{"formula": "Mn2Ga2Se5 (manganese gallium selenide)", "case": "ultrathin sheet, two layers, parallel, Se over a deeper Se", "xc": "r²SCAN", "remark": "doubtful", "spin polarisation in the vicinity of the Fermi level [%]": 78.14}
{"formula": "Ti3Pb intermetallic", "sg": "Pm-3n, no. 223", "xc": "r²SCAN", "spin polarisation in the vicinity of the Fermi level [%]": -1.87, "maximum spin magnetic moment on a single atom [μB]": 0.921}